Calculated properties

## H-saturated Si(100)-2×1 (two H per dimer, one on each Si), band of the skeletal bend at N bonded to two C and Hf (mixed with the skeletal bend at Hf bonded to five C, two N and Si; motion of the slab's own bonds; 2 modes per cell) at the reacting site after the step Si-H* + HfCp(NMe2)3 → Si-Hf(C5H5)(NMe2)2* + HNMe2, 1.2 nm² surface cell
PBEsol results
remark: the product may have lower forms; less sure, as it couples to atoms that were held
intensity-weighted band center in the harmonic approximation: 316 cm-1

## alpha-quartz silicon(IV) oxide, complex formed by fluorine on the oxygen site and boron on the silicon site, charge 0, C1 symmetry, local vibrational mode: the highest of 5, mainly a stretch of O-B
r2SCAN results
remark: its lab check passed, but had no case like this
harmonic wavenumber ν̃: 1352 cm-1
harmonic LVM frequency for ¹⁰B instead of ¹¹B at the defect B site: 1388 cm-1
harmonic wavenumber after ¹⁶O → ¹⁸O isotopic substitution of one oxygen atom 1.37 Å from the defect's boron: 1339 cm-1

## 4H-SiC (space group P63mc), O on C's site next to O on C's site, 4H polytype, charge 0, C1 symmetry, local vibrational mode: the 2nd highest of 2, in a phonon gap
r2SCAN results
remark: its lab check passed, but had no case like this
harmonic wavenumber ν̃: 665 cm-1
harmonic mode frequency ω (¹⁸O/¹⁸O defect instead of ¹⁶O/¹⁶O): 654 cm-1

## α-aluminum(III) oxide (space group R-3c, no. 167), complex formed by carbon on the oxygen site and carbon on the oxygen site, charge -2, C1 symmetry, local vibrational mode: the highest of 2 found about its light atoms, shared by the defect's C and C
r2SCAN results
remark: its lab check passed, but had no case like this
harmonic wavenumber ν̃: 1005 cm-1
wavenumber ν̃ in the harmonic approximation with both defect C atoms labelled with C-13 instead of C-12: 975 cm-1

## baddeleyite-type hafnium(IV) oxide, complex formed by magnesium on the hafnium site and carbon on the oxygen site, charge 0, at a 3-fold site of O, C1 symmetry, local vibrational mode: the only one, mainly a stretch of O-C
HSE06 at r2SCAN's lattice results
remark: its lab check passed, but had no case like this
harmonic wavenumber ν̃: 1302 cm-1

## gallium mononitride, complex formed by a hydrogen interstitial and germanium on the gallium site, charge 0, Cs symmetry, local vibrational mode: the 3rd highest of 3
HSE06 at r2SCAN's lattice results
harmonic wavenumber ν̃: 1273 cm-1

## β-Si3N4(0001) with 6.0 NH2 and 6.0 NH per nm², band of the N-H stretch of hydrogen-bonded NH bonded to two Si (the higher in wavenumber of 2 such; one mode per cell) at the reacting site after the step N-H* + Si(nPr)Cl3 → N-Si(nPr)Cl2* + HCl, 1.5 nm² cell
r2SCAN+rVV10 results
remark: such values missed their lab check in r2SCAN+rVV10; the product may have lower forms
band position (harmonic approximation): 3309 cm-1
harmonic frequency ω of the deuterated analog (D for H): 2418 cm-1

## Ge(100)-(2×1), with one H on each dimer atom, band of the Ge-N stretch of N bonded to two C and Ge (mixed with the skeletal bend at N bonded to two C and Ge; one mode per cell) at the reacting site after the step Ge-H* + SiMe3(NMe2) → Ge-NMe2* + SiHMe3, 1.3 nm² cell
r2SCAN+rVV10 results
remark: the product may have lower forms
band position (harmonic approximation): 564 cm-1
harmonic frequency ω of the deuterated analog (D for H): 515 cm-1